DFT results

Q: What does r2SCAN on HSE06 geometries give for carbon on the oxygen site paired with silicon on the zirconium site in m-zirconium dioxide (charge -1, spin 1/2, on the O site with 4 Zr at a mean 2.21 Å, about C1 symmetry, nucleus: Zr with 6 O at 2.03 to 2.35 Å and 1 C at 2.35 Å, 2.35 Å from the atom with the most spin) (remark: this charge is never the stable one; the isotropic part lacks core polarization; in a test radical the isotropic part was over 25% off the all-electron value)?
A: The axial ⁹¹Zr hyperfine coupling b (A∥ = a + 2b) is -3.64 MHz.